Relaxed structures from a DFT study of Mn substituting for Al at the coincidence interface of RhAl(110) with O-terminated α-quartz SiO2(0001)

They can include metastable forms and reference structures, such as a clean host or a free molecule. Learned potentials proposed many of the starting structures, and made any amorphous part.

A periodic cell (Al60MnO72Rh61Si30, net moment 5.2 μB), relaxed in r2SCAN with the first 38 atoms held:
224
Lattice="0 8.4245 0 -14.8926 0 0 0.5693 0.2004 23.4122" pbc="T T T"
Al -10.177 3.389 0.026
Al -4.3 7.672 0.021
Rh -2.67 1.131 0.125
Al -13.15 7.569 0.123
Rh -14.691 1.071 0.217
Rh -8.863 1.084 0.192
Rh -11.723 1.167 0.22
Rh -5.828 1.233 0.186
Rh -11.788 5.259 0.218
Rh -14.634 5.407 0.199
Rh -8.808 5.444 0.193
Rh -5.75 5.397 0.224
Rh -2.781 5.425 0.198
Si -7.641 7.001 20.704
Si -2.621 7.114 20.727
Si -10.2 2.523 20.787
Si -0.187 2.791 20.788
Si -5.125 2.963 20.756
Si -12.622 6.789 20.821
O -1.437 8.027 21.31
O -3.936 3.695 21.536
O -11.61 2.44 21.59
O -14.025 6.661 21.62
O -8.972 6.839 21.62
O -6.437 7.47 21.654
O -1.427 2.673 21.831
O -6.325 2.757 21.832
O -9.073 2.814 21.922
O -14.063 3.468 21.922
O -3.625 6.866 21.979
O -11.574 7.216 22.04
Al -0.347 7.653 22.608
Al -12.498 3.417 22.828
Al -9.851 7.687 22.899
Al -3.614 3.521 23.243
Al -6.742 3.625 23.315
Al -0.682 3.595 23.274
Al -6.664 7.776 23.361
Al -1.286 1.239 2.147
Al -7.276 1.261 2.137
Al -4.253 1.269 2.085
Rh -2.767 3.34 2.112
Rh -14.691 3.364 2.13
Al -7.252 5.485 2.131
Al -1.294 5.471 2.12
Al -13.204 1.26 2.174
Al -10.226 1.25 2.176
Rh -11.707 3.347 2.186
Rh -8.718 3.376 2.16
Rh -5.756 3.372 2.157
Al -13.2 5.45 2.197
Al -10.231 5.479 2.17
Al -4.261 5.469 2.156
Rh -14.703 7.541 2.19
Rh -11.682 7.567 2.185
Rh -8.73 7.582 2.186
Rh -5.755 7.598 2.162
Rh -2.787 7.596 2.163
Rh -2.778 1.271 4.249
Al -13.199 3.361 4.219
Al -10.224 3.372 4.227
Al -7.23 3.377 4.228
Al -4.266 3.365 4.196
Al -1.28 3.364 4.187
Rh -2.774 5.468 4.242
Al -13.198 7.573 4.215
Al -7.253 7.588 4.221
Al -4.253 7.588 4.211
Al -1.297 7.571 4.229
Rh -14.689 1.25 4.257
Rh -11.704 1.263 4.288
Rh -8.73 1.286 4.28
Rh -5.755 1.27 4.254
Rh -14.695 5.472 4.274
Rh -11.705 5.48 4.286
Rh -8.724 5.479 4.278
Rh -5.755 5.491 4.267
Al -10.202 7.581 4.253
Rh -14.667 3.368 6.292
Rh -11.697 3.381 6.342
Rh -8.73 3.389 6.343
Rh -5.761 3.383 6.339
Rh -2.798 3.37 6.28
Rh -14.679 7.577 6.325
Rh -11.708 7.588 6.343
Rh -5.763 7.592 6.331
Rh -2.78 7.578 6.312
Al -13.188 1.26 6.378
Al -10.209 1.274 6.4
Al -7.237 1.272 6.388
Al -4.278 1.266 6.363
Al -1.284 1.271 6.377
Al -13.196 5.478 6.391
Al -10.213 5.483 6.393
Al -7.239 5.49 6.394
Al -4.263 5.479 6.372
Al -1.293 5.459 6.394
Rh -8.72 7.598 6.351
Rh -14.637 1.228 8.437
Rh -2.8 1.203 8.395
Rh -11.69 1.283 8.439
Mn -1.278 3.348 8.415
Al -13.216 3.373 8.431
Al -7.256 3.38 8.437
Al -4.259 3.366 8.426
Rh -14.667 5.495 8.449
Rh -8.722 5.509 8.448
Rh -2.805 5.493 8.416
Al -10.233 7.595 8.441
Al -4.327 7.576 8.437
Al -1.23 7.59 8.435
Rh -8.721 1.27 8.457
Rh -5.76 1.262 8.455
Al -10.213 3.382 8.48
Rh -11.698 5.472 8.46
Rh -5.762 5.497 8.474
Al -13.197 7.577 8.481
Al -7.22 7.608 8.519
Rh -11.759 3.288 10.404
Rh -8.711 3.347 10.397
Rh -5.746 3.308 10.406
Rh -2.823 3.436 10.393
Rh 0.188 3.407 10.4
Rh -8.779 7.541 10.405
Rh -2.741 7.498 10.358
Rh -11.726 7.558 10.399
Rh 0.183 7.465 10.512
Rh -5.7 7.603 10.554
Al -13.275 1.226 10.729
Al -4.107 1.23 10.696
Al -10.244 1.324 10.695
Rh -1.355 1.282 10.656
Al -7.259 5.57 10.663
Al -1.311 5.396 10.812
Al -13.184 5.477 10.767
Al -10.179 5.466 10.772
Al -7.186 1.268 10.909
Al -4.258 5.522 10.887
O -9.835 0.317 12.122
O -12.635 4.494 12.18
O -7.097 4.657 12.195
O -4.092 1.418 12.546
O -13.374 1.496 12.454
O -10.367 5.664 12.514
O -7.57 1.45 12.636
Al -1.773 7.453 12.566
Al -4.015 3.253 12.659
O -4.597 5.092 12.694
O -1.43 5.641 12.697
O -5.47 7.605 12.802
O -0.204 8.01 13.002
Si -8.754 0.592 13.322
Si -11.48 4.814 13.303
Si -6.07 4.815 13.415
Si -4.508 0.18 13.529
Si -13.955 0.562 13.61
O -2.562 3.369 13.562
O -10.755 3.498 13.913
Si -1.633 4.595 13.944
O -8.155 7.639 13.926
O -5.459 3.33 13.99
O -2.996 7.817 13.987
O -12.75 8.097 14.237
O -0.235 4.005 14.49
O -12.213 5.54 14.548
O -9.535 1.295 14.557
O -6.784 5.513 14.673
O 0.249 1.397 14.813
O -4.932 0.936 14.904
O -2.318 5.508 15.102
Si -10.29 2.583 15.152
Si -7.72 6.765 15.192
Si -12.65 6.889 15.299
Si -5.359 2.417 15.389
Si -0.179 2.759 15.533
Si -2.786 6.989 15.472
O -11.608 2.206 16.013
O -6.805 2.409 16.037
O -9.07 6.337 15.984
O -14.096 6.723 16.012
O -4.221 6.961 16.143
O -1.633 2.562 16.205
O -9.261 3.303 16.187
O -4.234 3.068 16.34
O -6.79 7.545 16.262
O -11.556 7.204 16.437
O -1.645 7.684 16.363
O -14.011 3.131 16.677
Si -7.921 3.018 17.039
Si -10.098 6.972 17.071
Si -0.266 7.22 17.113
Si -5.451 7.344 17.134
Si -12.526 2.81 17.193
Si -2.85 2.925 17.188
O -7.402 4.411 17.648
O -9.605 8.416 17.589
O -11.939 4.19 17.779
O -5.148 0.319 17.874
O 0.277 8.494 17.945
O -2.543 4.305 17.972
O -0.538 5.992 18.118
O -5.562 6.144 18.197
O -2.985 1.738 18.266
O -8.114 1.986 18.259
O -12.597 1.726 18.387
O -10.194 6.011 18.375
Si -8.86 0.682 18.838
Si -6.463 4.969 18.839
Si -4.046 0.754 18.982
Si -11.11 4.843 18.995
Si -1.426 4.939 18.957
Si -13.616 0.682 19.057
O -5.542 3.786 19.419
O -0.46 3.773 19.543
O -3.299 7.839 19.456
O -7.825 8.069 19.495
O -10.197 3.736 19.714
O -12.716 7.943 19.713
O -9.901 1.144 19.996
O -7.357 5.555 20.037
O -12.14 5.43 20.112
O 0.429 1.424 20.218
O -4.717 1.478 20.241
O -2.108 5.674 20.204

A periodic cell (Al60MnO72Rh61Si30, net moment 5.3 μB), relaxed in r2SCAN with the first 38 atoms held:
224
Lattice="0 8.4245 0 -14.8926 0 0 0.5693 0.2004 23.4122" pbc="T T T"
Al -10.177 3.389 0.026
Al -4.3 7.672 0.021
Rh -2.67 1.131 0.125
Al -13.15 7.569 0.123
Rh -14.691 1.071 0.217
Rh -8.863 1.084 0.192
Rh -11.723 1.167 0.22
Rh -5.828 1.233 0.186
Rh -11.788 5.259 0.218
Rh -14.634 5.407 0.199
Rh -8.808 5.444 0.193
Rh -5.75 5.397 0.224
Rh -2.781 5.425 0.198
Si -7.641 7.001 20.704
Si -2.621 7.114 20.727
Si -10.2 2.523 20.787
Si -0.187 2.791 20.788
Si -5.125 2.963 20.756
Si -12.622 6.789 20.821
O -1.437 8.027 21.31
O -3.936 3.695 21.536
O -11.61 2.44 21.59
O -14.025 6.661 21.62
O -8.972 6.839 21.62
O -6.437 7.47 21.654
O -1.427 2.673 21.831
O -6.325 2.757 21.832
O -9.073 2.814 21.922
O -14.063 3.468 21.922
O -3.625 6.866 21.979
O -11.574 7.216 22.04
Al -0.347 7.653 22.608
Al -12.498 3.417 22.828
Al -9.851 7.687 22.899
Al -3.614 3.521 23.243
Al -6.742 3.625 23.315
Al -0.682 3.595 23.274
Al -6.664 7.776 23.361
Al -1.287 1.242 2.146
Al -7.277 1.262 2.137
Al -4.255 1.271 2.085
Rh -2.769 3.341 2.11
Rh -14.692 3.367 2.128
Al -7.253 5.486 2.131
Al -1.296 5.472 2.119
Al -13.204 1.262 2.173
Al -10.227 1.252 2.176
Rh -11.708 3.348 2.185
Rh -8.718 3.377 2.16
Rh -5.758 3.373 2.157
Al -13.201 5.452 2.197
Al -10.232 5.48 2.17
Al -4.262 5.47 2.156
Rh -14.704 7.543 2.19
Rh -11.683 7.568 2.185
Rh -8.731 7.583 2.187
Rh -5.756 7.599 2.162
Rh -2.789 7.598 2.164
Rh -2.78 1.281 4.249
Al -13.203 3.364 4.22
Al -10.225 3.374 4.226
Al -7.233 3.379 4.228
Al -4.266 3.368 4.197
Al -1.282 3.367 4.188
Rh -2.777 5.464 4.242
Al -13.197 7.576 4.212
Al -7.255 7.59 4.221
Al -4.259 7.591 4.208
Al -1.298 7.575 4.227
Rh -14.69 1.261 4.254
Rh -11.706 1.266 4.287
Rh -8.731 1.288 4.281
Rh -5.757 1.273 4.254
Rh -14.697 5.469 4.273
Rh -11.706 5.48 4.285
Rh -8.726 5.48 4.278
Rh -5.757 5.493 4.267
Al -10.204 7.583 4.254
Rh -14.689 3.374 6.31
Rh -11.704 3.383 6.34
Rh -8.733 3.39 6.344
Rh -5.759 3.386 6.339
Rh -2.782 3.375 6.3
Rh -14.659 7.585 6.3
Rh -11.706 7.59 6.343
Rh -5.771 7.594 6.333
Rh -2.8 7.585 6.296
Al -1.286 1.247 6.372
Al -13.189 1.266 6.375
Al -10.212 1.274 6.4
Al -7.24 1.274 6.39
Al -4.283 1.271 6.361
Al -13.198 5.481 6.388
Al -10.216 5.485 6.393
Al -7.243 5.492 6.395
Al -4.265 5.482 6.372
Al -1.294 5.495 6.393
Rh -8.723 7.599 6.352
Rh -14.641 1.279 8.425
Rh -11.695 1.282 8.439
Rh -2.807 1.271 8.389
Al -13.201 3.38 8.431
Al -7.259 3.382 8.44
Al -4.279 3.376 8.436
Al -1.286 3.355 8.379
Rh -14.664 5.471 8.443
Rh -8.725 5.509 8.449
Rh -2.809 5.467 8.419
Al -10.239 7.596 8.443
Al -4.313 7.586 8.431
Mn -1.245 7.596 8.445
Rh -8.724 1.271 8.458
Rh -5.763 1.264 8.457
Al -10.217 3.382 8.482
Rh -11.701 5.473 8.459
Rh -5.764 5.5 8.474
Al -13.224 7.585 8.479
Al -7.223 7.61 8.52
Rh -11.764 3.276 10.406
Rh -8.715 3.342 10.398
Rh -5.746 3.305 10.417
Rh -2.789 3.412 10.376
Rh 0.117 3.385 10.35
Rh -11.741 7.548 10.394
Rh -8.785 7.539 10.405
Rh -2.781 7.469 10.38
Rh 0.209 7.431 10.541
Rh -5.706 7.596 10.553
Al -13.297 1.236 10.728
Al -4.11 1.225 10.693
Rh -1.357 1.219 10.656
Al -10.253 1.311 10.695
Al -7.266 5.568 10.665
Al -13.198 5.431 10.769
Al -1.321 5.405 10.807
Al -10.186 5.463 10.765
Al -7.189 1.258 10.908
Al -4.266 5.5 10.879
O -9.838 0.313 12.126
O -12.633 4.474 12.189
O -7.098 4.649 12.194
O -4.098 1.411 12.543
O -13.381 1.473 12.455
O -10.372 5.664 12.506
O -7.572 1.447 12.634
Al -1.752 7.463 12.569
Al -4.023 3.24 12.656
O -4.597 5.076 12.687
O -1.438 5.637 12.687
O -5.468 7.594 12.803
O -0.175 7.96 13.051
Si -8.755 0.589 13.323
Si -11.477 4.812 13.304
Si -6.07 4.808 13.414
Si -4.505 0.17 13.527
O -2.557 3.361 13.539
Si -13.944 0.549 13.627
O -10.744 3.502 13.917
Si -1.636 4.59 13.933
O -8.155 7.637 13.927
O -5.46 3.324 13.992
O -2.99 7.816 13.986
O -12.724 8.112 14.265
O -0.238 4.004 14.483
O -12.21 5.544 14.545
O -9.532 1.294 14.559
O -6.781 5.51 14.67
O 0.252 1.397 14.815
O -4.93 0.93 14.901
O -2.326 5.497 15.093
Si -10.286 2.583 15.155
Si -7.716 6.762 15.192
Si -12.639 6.887 15.309
Si -5.357 2.409 15.39
Si -0.176 2.762 15.529
Si -2.783 6.981 15.467
O -11.605 2.209 16.015
O -6.802 2.402 16.04
O -9.064 6.333 15.987
O -14.088 6.72 16.016
O -4.217 6.956 16.142
O -1.63 2.565 16.202
O -9.256 3.301 16.19
O -4.231 3.062 16.338
O -6.785 7.543 16.261
O -1.641 7.673 16.359
O -11.55 7.188 16.454
O -14.007 3.14 16.672
Si -7.916 3.017 17.041
Si -10.087 6.967 17.078
Si -0.261 7.216 17.113
Si -5.446 7.343 17.132
Si -12.525 2.814 17.193
Si -2.847 2.925 17.187
O -7.395 4.411 17.645
O -9.599 8.415 17.59
O -11.935 4.192 17.78
O -5.142 0.32 17.87
O 0.276 8.493 17.945
O -2.543 4.305 17.97
O -0.534 5.99 18.12
O -5.558 6.147 18.199
O -2.98 1.738 18.266
O -8.111 1.988 18.264
O -12.601 1.729 18.385
O -10.181 6.008 18.384
Si -8.857 0.683 18.84
Si -6.46 4.971 18.839
Si -4.043 0.756 18.981
Si -11.106 4.844 18.997
Si -1.426 4.938 18.957
Si -13.617 0.683 19.057
O -5.541 3.787 19.42
O -0.461 3.772 19.542
O -3.298 7.839 19.456
O -7.823 8.072 19.497
O -10.195 3.735 19.715
O -12.716 7.944 19.713
O -9.901 1.144 19.996
O -7.356 5.555 20.036
O -12.138 5.431 20.112
O 0.429 1.423 20.219
O -4.716 1.479 20.238
O -2.108 5.674 20.204

A periodic cell (Al60MnO72Rh61Si30, net moment 3.8 μB), relaxed in r2SCAN with the first 38 atoms held:
224
Lattice="0 8.4245 0 -14.8926 0 0 0.5693 0.2004 23.4122" pbc="T T T"
Al -10.177 3.389 0.026
Al -4.3 7.672 0.021
Rh -2.67 1.131 0.125
Al -13.15 7.569 0.123
Rh -14.691 1.071 0.217
Rh -8.863 1.084 0.192
Rh -11.723 1.167 0.22
Rh -5.828 1.233 0.186
Rh -11.788 5.259 0.218
Rh -14.634 5.407 0.199
Rh -8.808 5.444 0.193
Rh -5.75 5.397 0.224
Rh -2.781 5.425 0.198
Si -7.641 7.001 20.704
Si -2.621 7.114 20.727
Si -10.2 2.523 20.787
Si -0.187 2.791 20.788
Si -5.125 2.963 20.756
Si -12.622 6.789 20.821
O -1.437 8.027 21.31
O -3.936 3.695 21.536
O -11.61 2.44 21.59
O -14.025 6.661 21.62
O -8.972 6.839 21.62
O -6.437 7.47 21.654
O -1.427 2.673 21.831
O -6.325 2.757 21.832
O -9.073 2.814 21.922
O -14.063 3.468 21.922
O -3.625 6.866 21.979
O -11.574 7.216 22.04
Al -0.347 7.653 22.608
Al -12.498 3.417 22.828
Al -9.851 7.687 22.899
Al -3.614 3.521 23.243
Al -6.742 3.625 23.315
Al -0.682 3.595 23.274
Al -6.664 7.776 23.361
Al -1.287 1.24 2.146
Al -7.277 1.261 2.138
Al -4.255 1.27 2.084
Rh -2.769 3.34 2.111
Rh -14.691 3.365 2.131
Al -7.254 5.485 2.131
Al -1.296 5.471 2.118
Al -13.204 1.261 2.172
Al -10.227 1.251 2.176
Rh -11.708 3.347 2.187
Rh -8.719 3.376 2.16
Rh -5.758 3.372 2.156
Al -13.2 5.451 2.196
Al -10.232 5.479 2.169
Al -4.262 5.469 2.154
Rh -14.703 7.542 2.192
Rh -11.684 7.567 2.186
Rh -8.731 7.582 2.187
Rh -5.756 7.598 2.161
Rh -2.789 7.596 2.164
Rh -2.782 1.276 4.249
Al -13.202 3.362 4.222
Al -10.226 3.373 4.227
Al -7.232 3.378 4.228
Al -4.268 3.366 4.197
Al -1.282 3.364 4.185
Rh -2.777 5.463 4.242
Al -13.199 7.574 4.215
Al -7.255 7.589 4.221
Al -4.258 7.589 4.21
Al -1.3 7.572 4.225
Rh -14.688 1.255 4.257
Rh -11.708 1.264 4.289
Rh -8.733 1.286 4.281
Rh -5.756 1.271 4.254
Rh -14.696 5.47 4.277
Rh -11.707 5.48 4.286
Rh -8.727 5.479 4.278
Rh -5.757 5.492 4.264
Al -10.205 7.582 4.254
Al -1.286 1.256 6.345
Rh -14.689 3.37 6.316
Rh -11.707 3.381 6.342
Rh -8.735 3.39 6.344
Rh -5.756 3.385 6.336
Rh -2.781 3.369 6.298
Rh -14.682 7.58 6.326
Rh -11.713 7.589 6.344
Rh -5.766 7.594 6.33
Rh -2.784 7.578 6.308
Al -13.196 1.262 6.381
Al -10.215 1.273 6.399
Al -7.242 1.273 6.385
Al -4.28 1.267 6.367
Al -13.199 5.479 6.388
Al -10.217 5.483 6.394
Al -7.241 5.49 6.393
Al -4.266 5.479 6.368
Al -1.297 5.476 6.373
Rh -8.725 7.597 6.351
Rh -14.677 1.249 8.426
Rh -2.765 1.228 8.377
Rh -11.705 1.283 8.439
Rh -5.772 1.268 8.449
Al -1.289 3.35 8.384
Al -13.208 3.374 8.431
Al -7.258 3.383 8.437
Al -4.268 3.358 8.44
Rh -14.684 5.484 8.432
Rh -8.726 5.508 8.448
Rh -2.789 5.477 8.391
Al -10.238 7.594 8.444
Al -4.327 7.594 8.444
Al -1.236 7.586 8.435
Rh -8.732 1.271 8.453
Al -10.217 3.383 8.484
Rh -11.709 5.472 8.458
Rh -5.755 5.499 8.459
Al -13.209 7.583 8.477
Al -7.224 7.606 8.519
Rh 0.131 3.389 10.345
Rh -11.767 3.286 10.404
Rh -8.712 3.341 10.399
Rh -5.748 3.34 10.407
Rh -2.778 3.467 10.377
Rh -2.737 7.447 10.354
Rh -8.783 7.54 10.404
Rh -11.74 7.553 10.394
Rh 0.188 7.465 10.501
Rh -5.711 7.557 10.55
Al -13.284 1.236 10.719
Mn -4.098 1.233 10.664
Al -10.249 1.317 10.694
Rh -1.398 1.257 10.683
Al -7.263 5.561 10.667
Al -1.296 5.408 10.836
Al -13.209 5.451 10.763
Al -10.184 5.465 10.763
Al -7.153 1.264 10.907
Al -4.265 5.503 10.89
O -9.829 0.318 12.122
O -12.639 4.494 12.182
O -7.107 4.646 12.202
O -13.371 1.501 12.444
O -10.374 5.676 12.502
O -4.056 1.438 12.615
O -7.563 1.452 12.627
Al -1.765 7.484 12.571
Al -4.012 3.243 12.672
O -4.602 5.076 12.696
O -1.408 5.668 12.706
O -5.456 7.612 12.79
O -0.192 8.019 13.014
Si -8.747 0.599 13.319
Si -11.482 4.825 13.299
Si -6.076 4.801 13.419
Si -4.505 0.182 13.538
O -2.534 3.392 13.529
Si -13.944 0.575 13.611
O -10.749 3.515 13.913
Si -1.617 4.613 13.945
O -8.148 7.65 13.931
O -5.461 3.323 14.002
O -2.994 7.815 13.995
O -12.738 8.115 14.243
O -9.528 1.31 14.55
O -0.224 4.023 14.499
O -12.214 5.554 14.543
O -6.786 5.515 14.671
O 0.261 1.414 14.811
O -4.959 0.913 14.923
Si -10.29 2.593 15.149
O -2.317 5.506 15.107
Si -7.72 6.766 15.193
Si -12.648 6.9 15.299
Si -5.366 2.402 15.397
Si -0.175 2.77 15.535
Si -2.787 6.986 15.477
O -11.613 2.214 16.004
O -6.813 2.409 16.044
O -9.076 6.339 15.978
O -14.097 6.735 16.006
O -4.222 6.953 16.148
O -1.633 2.567 16.195
O -9.266 3.307 16.194
O -4.235 3.054 16.341
O -6.794 7.536 16.273
O -11.559 7.206 16.444
O -1.649 7.684 16.37
O -14.013 3.135 16.688
Si -7.926 3.022 17.045
Si -10.098 6.972 17.071
Si -0.266 7.221 17.113
Si -5.451 7.342 17.138
Si -12.525 2.81 17.192
Si -2.848 2.922 17.186
O -7.404 4.415 17.65
O -9.603 8.417 17.588
O -11.936 4.188 17.781
O -5.146 0.319 17.875
O 0.274 8.492 17.949
O -2.544 4.302 17.971
O -0.535 5.987 18.113
O -5.559 6.145 18.206
O -2.978 1.734 18.265
O -8.118 1.99 18.266
O -12.593 1.72 18.38
O -10.192 6.011 18.375
Si -8.861 0.683 18.84
Si -6.463 4.97 18.841
Si -4.043 0.755 18.981
Si -11.108 4.843 18.995
Si -1.426 4.938 18.955
Si -13.615 0.682 19.056
O -5.544 3.785 19.419
O -0.462 3.772 19.543
O -3.299 7.838 19.456
O -7.826 8.07 19.496
O -10.196 3.737 19.715
O -12.715 7.944 19.714
O -9.903 1.142 19.998
O -7.357 5.554 20.04
O -12.139 5.43 20.113
O 0.434 1.426 20.218
O -4.713 1.479 20.24
O -2.107 5.676 20.202

A periodic cell (Al60MnO72Rh61Si30, net moment 4.5 μB), relaxed in r2SCAN with the first 38 atoms held:
224
Lattice="0 8.4245 0 -14.8926 0 0 0.5693 0.2004 23.4122" pbc="T T T"
Al -10.177 3.389 0.026
Al -4.3 7.672 0.021
Rh -2.67 1.131 0.125
Al -13.15 7.569 0.123
Rh -14.691 1.071 0.217
Rh -8.863 1.084 0.192
Rh -11.723 1.167 0.22
Rh -5.828 1.233 0.186
Rh -11.788 5.259 0.218
Rh -14.634 5.407 0.199
Rh -8.808 5.444 0.193
Rh -5.75 5.397 0.224
Rh -2.781 5.425 0.198
Si -7.641 7.001 20.704
Si -2.621 7.114 20.727
Si -10.2 2.523 20.787
Si -0.187 2.791 20.788
Si -5.125 2.963 20.756
Si -12.622 6.789 20.821
O -1.437 8.027 21.31
O -3.936 3.695 21.536
O -11.61 2.44 21.59
O -14.025 6.661 21.62
O -8.972 6.839 21.62
O -6.437 7.47 21.654
O -1.427 2.673 21.831
O -6.325 2.757 21.832
O -9.073 2.814 21.922
O -14.063 3.468 21.922
O -3.625 6.866 21.979
O -11.574 7.216 22.04
Al -0.347 7.653 22.608
Al -12.498 3.417 22.828
Al -9.851 7.687 22.899
Al -3.614 3.521 23.243
Al -6.742 3.625 23.315
Al -0.682 3.595 23.274
Al -6.664 7.776 23.361
Al -1.285 1.243 2.146
Al -7.275 1.263 2.136
Al -4.253 1.272 2.084
Rh -2.767 3.343 2.113
Rh -14.69 3.367 2.131
Al -7.251 5.487 2.13
Al -1.295 5.474 2.119
Al -13.203 1.263 2.172
Al -10.226 1.252 2.175
Rh -11.706 3.349 2.186
Rh -8.716 3.378 2.159
Rh -5.755 3.374 2.157
Al -13.199 5.453 2.196
Al -10.231 5.481 2.168
Al -4.26 5.471 2.155
Rh -14.702 7.544 2.192
Rh -11.682 7.568 2.185
Rh -8.729 7.584 2.186
Rh -5.753 7.6 2.162
Rh -2.787 7.599 2.166
Al -13.2 3.365 4.221
Al -10.222 3.375 4.224
Al -7.229 3.38 4.226
Al -4.263 3.369 4.199
Al -1.279 3.368 4.187
Rh -2.773 5.468 4.248
Al -13.197 7.578 4.215
Al -7.251 7.592 4.219
Al -4.253 7.593 4.212
Al -1.296 7.576 4.228
Rh -14.688 1.258 4.258
Rh -11.704 1.267 4.287
Rh -8.729 1.289 4.279
Rh -5.752 1.274 4.254
Rh -2.778 1.28 4.253
Rh -14.694 5.473 4.277
Rh -11.704 5.483 4.284
Rh -8.723 5.482 4.276
Rh -5.753 5.495 4.267
Al -10.201 7.585 4.251
Rh -14.685 3.374 6.314
Rh -11.7 3.384 6.336
Rh -8.728 3.392 6.341
Rh -5.754 3.388 6.337
Rh -2.775 3.375 6.306
Rh -14.68 7.584 6.325
Rh -11.706 7.594 6.34
Rh -8.718 7.602 6.349
Rh -5.763 7.597 6.33
Rh -2.78 7.586 6.316
Al -13.189 1.265 6.375
Al -10.208 1.277 6.397
Al -7.235 1.276 6.386
Al -4.275 1.272 6.364
Al -1.284 1.262 6.362
Al -13.193 5.484 6.385
Al -10.211 5.487 6.389
Al -7.238 5.494 6.392
Al -4.261 5.484 6.37
Al -1.291 5.481 6.384
Rh -2.778 1.242 8.388
Rh -14.661 1.252 8.417
Rh -11.692 1.286 8.436
Al -13.191 3.377 8.418
Al -7.255 3.385 8.436
Al -4.277 3.377 8.425
Al -1.275 3.366 8.401
Rh -14.666 5.489 8.436
Rh -8.719 5.512 8.445
Rh -2.789 5.487 8.409
Al -10.229 7.598 8.439
Al -4.324 7.586 8.431
Rh -8.72 1.274 8.454
Rh -5.755 1.268 8.453
Al -10.208 3.387 8.478
Rh -11.697 5.477 8.451
Rh -5.757 5.502 8.47
Al -13.198 7.587 8.474
Al -7.219 7.613 8.519
Al -1.232 7.588 8.45
Rh 0.191 3.348 10.334
Rh -11.751 3.295 10.398
Rh -8.707 3.348 10.396
Rh -5.754 3.31 10.411
Rh -2.831 3.393 10.357
Rh -8.779 7.543 10.404
Rh -2.775 7.524 10.352
Rh -11.72 7.551 10.391
Rh 0.221 7.51 10.497
Rh -5.704 7.602 10.552
Al -13.254 1.238 10.733
Al -4.124 1.233 10.701
Al -10.244 1.326 10.693
Rh -1.35 1.263 10.65
Al -7.258 5.573 10.661
Mn -1.306 5.398 10.76
Al -13.214 5.461 10.761
Al -10.179 5.465 10.77
Al -7.184 1.266 10.914
Al -4.236 5.517 10.873
O -9.835 0.318 12.119
O -12.634 4.496 12.172
O -7.087 4.653 12.188
O -13.314 1.503 12.461
O -10.369 5.67 12.51
O -4.092 1.415 12.552
O -7.574 1.455 12.638
Al -1.767 7.449 12.565
Al -4 3.247 12.658
O -4.587 5.082 12.677
O -1.413 5.685 12.771
O -5.466 7.6 12.799
O -0.205 8.071 12.95
Si -8.757 0.594 13.322
Si -11.481 4.815 13.297
Si -6.059 4.816 13.408
Si -4.506 0.173 13.533
O -2.539 3.374 13.543
Si -13.943 0.58 13.6
O -10.751 3.501 13.906
O -8.155 7.642 13.924
O -5.448 3.334 13.99
Si -1.637 4.61 13.968
O -2.998 7.811 13.991
O -12.765 8.086 14.235
O -0.241 4.023 14.527
O -12.217 5.534 14.545
O -9.542 1.294 14.556
O -6.775 5.52 14.663
O 0.255 1.411 14.801
O -4.941 0.934 14.903
Si -10.296 2.585 15.148
O -2.366 5.479 15.139
Si -7.719 6.764 15.187
Si -12.654 6.881 15.298
Si -5.361 2.416 15.386
Si -0.184 2.759 15.542
Si -2.795 6.979 15.478
O -11.617 2.212 16.006
O -6.811 2.415 16.028
O -9.07 6.333 15.977
O -14.095 6.712 16.018
O -1.639 2.546 16.207
O -9.267 3.301 16.187
O -4.228 6.981 16.153
O -4.238 3.062 16.343
O -6.798 7.546 16.265
O -11.555 7.2 16.43
O -1.641 7.675 16.353
O -14.021 3.115 16.697
Si -7.925 3.017 17.036
Si -10.097 6.967 17.065
Si -0.267 7.215 17.113
Si -5.461 7.349 17.141
Si -12.529 2.805 17.196
Si -2.853 2.918 17.19
O -7.407 4.409 17.649
O -9.607 8.411 17.587
O -11.944 4.186 17.782
O -5.165 0.321 17.888
O 0.276 8.491 17.943
O -2.545 4.295 17.977
O -0.544 5.991 18.12
O -5.568 6.143 18.198
O -2.991 1.731 18.268
O -8.115 1.981 18.254
O -12.588 1.717 18.386
O -10.195 6.006 18.369
Si -8.862 0.68 18.835
Si -6.467 4.967 18.839
Si -4.052 0.752 18.987
Si -11.111 4.841 18.994
Si -1.429 4.936 18.959
Si -13.617 0.68 19.055
O -5.545 3.783 19.419
O -0.46 3.774 19.545
O -3.304 7.835 19.457
O -7.827 8.068 19.494
O -10.197 3.736 19.714
O -12.717 7.942 19.713
O -9.9 1.144 19.995
O -7.358 5.553 20.04
O -12.138 5.43 20.113
O 0.43 1.425 20.215
O -4.715 1.476 20.249
O -2.11 5.673 20.207
